Task: estimate the r²SCAN result for HgSb3 in Pm-3m (remark: doubtful).
Answer: mean Fermi velocity 6.997 10⁵ m/s